Calculated properties

bare Cu(111), reaction Ru(EtCp)2 → Ru(EtCp)* + EtCp* (Ru(EtCp)2 = bis(ethylcyclopentadienyl)ruthenium) at a full inhibitor layer of benzotriazole (bound by benzotriazole → C6H4N3* + ½ H2; 4.7 per nm²), 1.48 nm² cell, gas at 10 Pa / transition-state theory on optB88-vdW//r2SCAN+rVV10 (remark: not checked against measurements; a surface atom is drawn up, over an unknown barrier; from a constrained structure, not a true saddle; with estimated vibrations) / Arrhenius activation energy of the reaction from the adsorbed state at 250 °C 3.93 eV / log10(k/s⁻¹) from the adsorbed state at 250 °C -24.0 / log10 of the reaction probability at 250 °C -36.0